Crystal, Symmetry, System, Theory, Remark, Vacuum work function [eV]
NiAu₂ (001), C2/m, 20.1 Å thick layer, HSE, doubtful, 4.6
AuCrTe₂ (112̄0), R3̄m, 3.9 Å thick layer, HSE12s, doubtful: this k-mesh is coarse for a metal, 5.8
In₂Ga₂BAs₅ (100), I4̄m2, 5.9 Å thick layer, TASK, doubtful, 4.7
Ru₂CoNi₂Al₅ (110), P4mm, 8.3 Å thick layer, DFT-LDA, -, 4.9
ScZrGa₄ (010), Imm2, 13.1 Å thick layer, MVS, -, 4.3
Ba₂Sr₂Ca₃ (100), P1̄, 7.7 Å thick layer, HSE, -, 2.5
Ti4AgAl5, P4/mmm, "(110) surface, 8.0 Å film", r²SCAN, -, 4.2
europium dicarbide (100), I4/mmm, 5.7 Å thick layer, HSE, -, 3.3